Computed values

Within HSE06 hybrid DFT, Zr3Ti5PN7 (C2) (far configuration) (remark: doubtful: it includes the strain energy of another functional's geometry) is found to have a defect–defect interaction energy (negative if attractive) of -0.421 eV. Within HISS, Ca3Mg3Pd5AuGa6 (P31m) (far configuration) (remark: doubtful: it includes the strain energy of another functional's geometry) is found to have a defect–defect interaction energy (negative if attractive) of -0.006 eV.